Calculated properties

A free-standing 2D crystal of ScSb₃Se₄Te₂ (uniaxially strained in-plane by +3%, normal to a shortest lattice vector, remaining dimensions unchanged) was studied in HSE06, where its computed band gap equals 1.33 eV.

Within LDA, SrB₂PtO₆ (No. 148) is found to have a hole mass (harmonic mean over directions) of 2.090 m_e.

Within PBEsol, In2Si2O7 (Fd-3m) (at 5 GPa) is found to have a mean electron mass of 0.28 m_e.

Within LAK, hexagonal lanthanum oxide (remark: doubtful) is found to have a hole mass (harmonic mean over directions) of 2.160 m_e.

ordered Cd₀.₅Zn₀.₅S (No. 156) was studied in PBEsol, where its volume equals 21.9 Å³/atom.

CsGeO₆Cl (No. 149) (under uniaxial strain of -0.8% in the [112̄0] direction) was studied in r2SCAN0, where its computed band gap equals 5.31 eV.

Within r²SCAN, CaBeAsH (No. 156) is found to have a hole mass (harmonic mean over directions) of 0.536 m_e, a shear modulus (Hill average) of 55.39 GPa, a Young's modulus (Hill average) of 130.7 GPa, an elastic constant C11 of 169.4 GPa and an elastic constant C12 of 39.31 GPa.

Ti₃MnFe₂ (No. 123) was studied in PBEsol, where its computed band gap equals 0.00 eV.